1T-hafnium(IV) sulfide, applied [11̄00]–[112̄0] shear of +1.5%
functional: r2SCAN+D3(BJ)
energy relative to the unstrained cell: 0.976 meV/atom
shear stress: 0.933 GPa

SrCa4CdSe6 [C2/m], -3.6% biaxial strain in the (010) plane
functional: mBEEF
energy relative to the unstrained cell: 24.15 meV/atom
mean in-plane stress, positive in tension: -4.098 GPa